First-principles data

TiSi2 (titanium disilicide) (Fddd), freestanding 3.1-nm-thick (111)-oriented thin film, a < b < c, 50 atomic layers, both surfaces Si-terminated and cut 0.28 Å above the next Si layer, T = 300 K, transport along [1-10], projected onto atomic spheres / r2SCAN meta-GGA (remark: partly reconstructed from the ideal cut) / share of the ballistic conductance carried by surface states (over 75% of their weight within 5 Å of the surface) 1 %